{"formula": "HgSe", "sg": "P42/mnm", "xc": "r²SCAN+D3(BJ)-ATM", "ΔE_f [eV per atom]": -0.20, "experiment": "HgSe (sphalerite, F-43m): formation enthalpy = -58.6 kJ/mol, or -0.304 eV/atom"}
{"formula": "lutetium scandium vanadium oxide LuScV2O8", "sg": "I-4, tetragonal", "xc": "hybrid DFT (HSE06)", "ΔE_f [eV per atom]": -3.01}
{"formula": "Na2CdSnTe4", "sg": "I-4", "xc": "hybrid DFT (HSE06)", "ΔE_f [eV per atom]": -0.63}
{"formula": "intermetallic ZrZnGa2", "sg": "P4/mmm, tetragonal", "xc": "BEEF-vdW", "ΔE_f [eV per atom]": -0.47}
{"formula": "intermetallic LaIrIn5", "sg": "P4/mmm, tetragonal", "xc": "hybrid DFT (HSE06)", "ΔE_f [eV per atom]": -0.54}
{"formula": "copper iridium germanide Cu3Ir4Ge2", "sg": "P-3m1, trigonal", "xc": "r²SCAN+rVV10", "ΔE_f [eV per atom]": -0.05}
{"formula": "Sn2GeSi", "sg": "Pmm2, orthorhombic", "xc": "DFT (r2SCAN)", "ΔE_f [eV per atom]": 0.12}
{"formula": "intermetallic BaSrBi10", "sg": "C2/m, monoclinic", "xc": "DFT (r2SCAN)", "remark": "doubtful: it relaxed to a cell whose proportions differ from the given one's by over 8%", "ΔE_f [eV per atom]": -0.30}
{"formula": "intermetallic Ag4Zn2Al", "sg": "Cmmm, orthorhombic", "xc": "DFT (r2SCAN)", "ΔE_f [eV per atom]": 0.01}
{"formula": "calcium lead tin telluride CaPb2SnTe4", "sg": "P2/m, monoclinic", "xc": "PET-OMat-S (machine-learned potential)", "ΔE_f [eV per atom]": -0.68}
{"formula": "In2Al2N3As", "sg": "Cm", "xc": "DFT (r2SCAN)", "ΔE_f [eV per atom]": -0.48}
{"formula": "osmium nitride Os2N", "sg": "P63/mmc, hexagonal", "xc": "hybrid DFT (HSE06)", "ΔE_f [eV per atom]": 0.89}
{"formula": "Ti3Cu3SiGe2", "sg": "P-62m, hexagonal", "xc": "DFT (PBEsol)", "ΔE_f [eV per atom]": -0.52}
{"formula": "gallium aluminum arsenide Ga2AlAs3", "sg": "Cmc21, orthorhombic", "xc": "DFT (PBEsol)", "ΔE_f [eV per atom]": -0.35}
{"formula": "Ti3S4Se2", "sg": "P3m1", "xc": "rev-vdW-DF2", "ΔE_f [eV per atom]": -1.44}
{"formula": "Cd5ZnTe3SSe2", "sg": "Cm, monoclinic", "xc": "mBEEF", "remark": "doubtful: it includes the strain energy of another functional's geometry", "ΔE_f [eV per atom]": -0.61}
{"formula": "intermetallic YAu5", "sg": "F-43m, cubic", "xc": "SevenNet-0 (machine-learned potential)", "ΔE_f [eV per atom]": -0.46}
{"formula": "intermetallic BaZnAuGa2", "sg": "Imm2, orthorhombic", "xc": "PET-OMat-S (machine-learned potential)", "ΔE_f [eV per atom]": -0.48}
{"formula": "scandium zirconium gallium nitride Sc2ZrGaN", "sg": "P4/mmm, tetragonal", "xc": "r²SCAN+D3(BJ)-ATM", "ΔE_f [eV per atom]": -1.24}
{"formula": "intermetallic Ag3Y6Al2In", "sg": "Immm, orthorhombic", "xc": "DFT (PBEsol)", "ΔE_f [eV per atom]": -0.40}
{"formula": "Al5As4Sb", "sg": "R3m, rhombohedral", "xc": "DFT (r2SCAN)", "ΔE_f [eV per atom]": -0.53}
{"formula": "Zn3CdSTe3", "sg": "Cm, monoclinic", "xc": "PBEsol+D3", "ΔE_f [eV per atom]": -0.35}
{"formula": "Ge2BiAsTe5", "sg": "Cm, monoclinic", "xc": "SG4", "ΔE_f [eV per atom]": -0.05}
{"formula": "intermetallic Mn3Co4Sn", "sg": "I4/mmm, tetragonal", "xc": "DFT (PBEsol)", "ΔE_f [eV per atom]": -0.03}
{"formula": "calcium platinum tungsten oxide CaPtWO6", "sg": "P312, trigonal", "xc": "RPA@r²SCAN", "ΔE_f [eV per atom]": -1.92}
{"formula": "magnesium cobalt antimonide MgCoSb", "sg": "F-43m, cubic", "xc": "PET-OMat-S (machine-learned potential)", "ΔE_f [eV per atom]": -0.17}
{"formula": "lithium lead iodide Li2PbI4", "sg": "C2/m, monoclinic", "xc": "PET-MAD-S 1.6 (machine-learned potential)", "ΔE_f [eV per atom]": -1.24}
{"formula": "CdAl2Te4", "sg": "I422", "xc": "DFT (PBEsol)", "ΔE_f [eV per atom]": -0.23}
{"formula": "Ba4Tl3InBiAs3", "sg": "Cm, monoclinic", "xc": "DFT (r2SCAN)", "ΔE_f [eV per atom]": -0.86}
{"formula": "Al2TeSBr2", "sg": "P-1", "xc": "r²SCAN+D4", "ΔE_f [eV per atom]": -1.16}
{"formula": "intermetallic HfNbPd4", "sg": "Pmmm, orthorhombic", "xc": "hybrid DFT (HSE06)", "remark": "doubtful: it includes the strain energy of another functional's geometry", "ΔE_f [eV per atom]": -0.75}
{"formula": "Ga4AlSb5", "sg": "Imm2", "xc": "DFT-LDA", "ΔE_f [eV per atom]": -0.12}